Computed values

1. tetragonal SnBi (I-4m2), +3.6% biaxial strain parallel to (100): PBEsol volume 30.0 Å3/atom
2. orthorhombic Al3AsSb2 (Imm2): revPBE polycrystalline longitudinal sound velocity 4.965 km/s, polycrystalline transverse sound velocity 2.891 km/s, ΘD (elastic) 312.9 K
3. orthorhombic NbRe3 (Cmmm): LDA calculated band gap 0.00 eV
4. Sr5Fe2BiO10 (I4/mmm): PBE+U cell length a 5.394 Å, unit-cell parameter c 18.23 Å